Calculations on a sheet of In2HfSe3 (P21/m) (1 layer) with HISS+SOC yield a theoretical minimum vertical band gap of 1.250 eV.
With HSE06, we obtain for the (010) surface plane of K₂SrZn₂S₄ (C2/m, monoclinic) (thickness t = 6.0 Å) a theoretical minimum vertical band gap of 2.613 eV.
Calculations on the (100) surface plane of InGaNSb (Pmn2₁, orthorhombic) (thickness t = 5.7 Å) with HSE06 yield a theoretical minimum vertical band gap of 1.455 eV.
With LAK, we obtain for BaTeO₄ (P2₁/c, monoclinic) a theoretical minimum vertical band gap of 3.279 eV.
Calculations on the (112̄0) surface plane of LaYBi₂ (R3̄m, rhombohedral) (thickness t = 4.5 Å) with HSE06 yield a theoretical minimum vertical band gap of 1.379 eV.
Calculations on a freestanding sheet of Sb₂Se₃ (P2₁/c, monoclinic) (2-layer) with rVV10 yield a theoretical minimum vertical band gap of 1.005 eV. Experiment gives bulk Sb2Se3 (Pnma) a smallest direct gap of 1.22 eV.
Calculations on the (001) surface plane of rock-salt PbPo (thickness t = 13.1 Å) with PBEsol yield a theoretical minimum vertical band gap of 0.702 eV.
With PBEsol, we obtain for the (010) surface plane of Ga₃Al₂N₂Sb₃ (Cm, monoclinic) (thickness t = 3.8 Å) a theoretical minimum vertical band gap of 1.523 eV.
Calculations on Na₂PtTe₂ (Cmc2₁, orthorhombic) with HSE06 yield a theoretical minimum vertical band gap of 2.057 eV.
Calculations on Ag₂ClBr (Fmm2, orthorhombic) with LDA yield a theoretical minimum vertical band gap of 1.049 eV.
With HSE06, we obtain for the (100) surface plane of CsRb₄Br₅ (I4/mmm, tetragonal) (thickness t = 9.8 Å) a theoretical minimum vertical band gap of 4.794 eV.
With r2SCAN, we obtain for the (001) surface plane of MgZrN₂ (Pnma, orthorhombic) (thickness t = 11.1 Å) a theoretical minimum vertical band gap of 1.968 eV.
With sX-LDA, we obtain for InRhBr₆ (C2, monoclinic) a theoretical minimum vertical band gap of 3.081 eV.
Calculations on the (100) surface plane of NaAgN₂O₄ (Fdd2, orthorhombic) (thickness t = 3.8 Å) with HSE06 yield a theoretical minimum vertical band gap of 4.018 eV.
With HSE06, we obtain for the (100) surface of Li4OBr2 (I4/mmm) (7.8 Å film) a theoretical minimum vertical band gap of 5.322 eV.
With HSE06, we obtain for Cs₂Y₂S₃Te (P3m1, trigonal) a theoretical minimum vertical band gap of 2.513 eV and a hole effective mass m_h* harmonically averaged over directions of 0.475 m₀.
With PBEsol, we obtain for the (11-20) surface of CaHSBr (P63mc) (8.7 Å film) a theoretical minimum vertical band gap of 4.099 eV.
Calculations on the (001) surface plane of Hf₂TiO₆ (P4₂/mnm, tetragonal) (thickness t = 14.0 Å) with HISS yield a theoretical minimum vertical band gap of 4.656 eV.
Calculations on BeHgS₂ (I4̄2d, tetragonal) with r²SCAN+D3(BJ) yield a theoretical minimum vertical band gap of 1.937 eV.
Calculations on the (001) surface of CsTlF2 (C2/m) (10.8 Å film) with LDA yield a theoretical minimum vertical band gap of 3.575 eV.
Calculations on the (010) surface plane of AgGeSiP₃ (Cm, monoclinic) (thickness t = 3.8 Å) with HSE06 yield a theoretical minimum vertical band gap of 1.634 eV.
Calculations on Nb₃SBr₇ (P3m1, trigonal) with HSE06+D3(BJ) yield a theoretical minimum vertical band gap of 1.636 eV.
Calculations on MgZnS₂ (Pmn2₁, orthorhombic) with HSE03 yield a theoretical minimum vertical band gap of 3.638 eV.
With rev-vdW-DF2, we obtain for a freestanding sheet of Ge₂O₃ (R3̄, rhombohedral) (2-layer) a theoretical minimum vertical band gap of 3.503 eV.
Calculations on the (010) surface of Ge3Si (Pmm2) (6.5 Å film, hydrogen-capped) with HSE06 yield a theoretical minimum vertical band gap of 1.510 eV.
Calculations on the (010) surface of Cd3Se2Te (Cc) (11.4 Å film) with HISS yield a theoretical minimum vertical band gap of 2.251 eV.
With HSE06, we obtain for the (100) surface plane of In₄GaP₄As (I4̄m2, tetragonal) (thickness t = 6.2 Å) a theoretical minimum vertical band gap of 1.502 eV.
With TASK, we obtain for Al₂SbBi (I4̄2d, tetragonal) a theoretical minimum vertical band gap of 1.889 eV.
Calculations on Rb₂NaP (P6₃/mmc, hexagonal) with HSE06 yield a theoretical minimum vertical band gap of 0.843 eV and a hole effective mass m_h* harmonically averaged over directions of 1.044 m₀.
With HISS, we obtain for BaSr₄O₅ (C2/m, monoclinic) a theoretical minimum vertical band gap of 5.145 eV and a hole effective mass m_h* harmonically averaged over directions of 1.533 m₀.
Calculations on the (001) surface of Ca2NF (Fd-3m) (12.3 Å film) with HSE06 yield a theoretical minimum vertical band gap of 2.128 eV.
Calculations on the (100) surface plane of BeCd₂SeTe₂ (I4̄m2, tetragonal) (thickness t = 4.2 Å) with r2SCAN yield a theoretical minimum vertical band gap of 2.099 eV.